{"compound": "CaNiSi2O6", "space_group": "C2/c, monoclinic", "system": "(110) surface plane", "method": "r2SCAN+U", "surface energy σ [J m⁻²]": 1.1}
{"compound": "cupric telluride", "space_group": "R3m, rhombohedral", "method": "r2SCAN+rVV10", "incompressibility [GPa]": 37}
{"compound": "NaSi3BO8", "space_group": "P-1", "system": "(100) surface", "method": "band alignment in G0W0 (on r2SCAN's bands)", "G₀W₀ ionization energy (IE) of the lowest-energy facet [eV]": 9.99, "depth of the G0W0 quasiparticle conduction band edge below the vacuum level [eV]": 0.88}
{"compound": "Ca4YSbTe4", "space_group": "I4/m", "system": "neutral Te vacancy, Te-rich", "method": "r2SCAN+rVV10", "formation energy E_f [eV]": 4.5}
{"compound": "chromic anhydride", "space_group": "Ama2, orthorhombic", "method": "r2SCAN+rVV10", "formation energy per atom [eV/atom]": -1.7, "observed": "formation enthalpy = -1.503 eV/atom (298 K)"}
{"compound": "Y2AlN3", "space_group": "Pnma, orthorhombic", "method": "HSE06", "calculated energy gap [eV]": 2.1}
{"compound": "Sr2TaVO6", "space_group": "I4/mmm, tetragonal", "method": "r2SCAN+U", "average volume per atom [Å^3/atom]": 13}
{"compound": "Pb3O2(OH)2", "space_group": "P-421c", "system": "(101) surface, against: GaAs", "method": "r2SCAN+rVV10", "IE (semilocal DFT) [eV]": 4.95, "electron affinity (semilocal DFT) [eV]": 1.81}
{"compound": "RbPb2I2Br3", "space_group": "I-42m, tetragonal", "method": "HSE06", "calculated minimum direct band gap [eV]": 3.43, "calculated E_gap with SO coupling [eV]": 2.64}
{"compound": "KInO2", "space_group": "R-3m", "method": "r²SCAN", "formation energy per atom [eV/atom]": -1.8}
{"compound": "Rb2ScInSe4", "space_group": "R-3m, rhombohedral", "method": "HSE06", "calculated energy gap [eV]": 2.3}
{"compound": "Pb4SF6", "space_group": "R-3m, rhombohedral", "method": "r2SCAN+rVV10", "net magnetization [μ_B/atom]": 0.0}
{"compound": "Ni(BF4)F2", "space_group": "C2/m", "method": "HSE06", "calculated minimum direct band gap [eV]": 1.02}
{"compound": "PtZn3", "space_group": "I4/mmm", "system": "(112) surface, sites: 1", "method": "RPA, on RPBE's structures", "RPA adsorption energy of H [eV]": -0.20}
{"compound": "Ba3AuO4", "space_group": "Pmma, orthorhombic", "system": "V_O^{0}, O-rich", "method": "r²SCAN", "formation energy E_f [eV]": 2.1}
{"compound": "Sr9Lu2Bi2Se9", "space_group": "C2/m, monoclinic", "method": "r²SCAN", "formation energy per atom [eV/atom]": -2.0}
{"compound": "La5Au2Bi3Sb2", "space_group": "P-3m1, trigonal", "method": "r2SCAN+rVV10", "average volume per atom [Å^3/atom]": 31}
{"compound": "cadmium oxyorthosilicate", "space_group": "P4/nmm, tetragonal", "system": "Na_Cd", "method": "derived from HSE06, and from the study of a defect (r2SCAN, against HSE06's band edges, with one trapped carrier's self-interaction removed)", "distance from the dopant's acceptor transition level to the nearer of the VBM and CBM [eV]": 0.86}
{"compound": "IrPt2Cu2", "space_group": "P21/m", "method": "PBEsol", "G [GPa]": 106, "E-modulus [GPa]": 278}
{"compound": "CsPt2Ge2", "space_group": "Fmmm, orthorhombic", "system": "(001) surface plane", "method": "r²SCAN", "E_vac − E_F [eV]": 0.9}
{"compound": "KBaLuH6", "space_group": "P-6m2", "system": "(10-11) surface", "method": "r2SCAN+rVV10", "remark": "may be polar", "surface energy σ [J m⁻²]": 0.8}
{"compound": "Ni2Ir3Zn3", "space_group": "P4/mmm", "method": "r²SCAN", "net magnetization [μ_B/atom]": 0.0}
{"compound": "CsHf2Te3Se", "space_group": "P21/m", "system": "(001) surface", "method": "LDA", "surface energy σ [J m⁻²]": 0.2}
{"compound": "Na3Sr2GaAs2Te2", "space_group": "Ibam, orthorhombic", "method": "r2SCAN+rVV10", "formation energy per atom [eV/atom]": -1.1}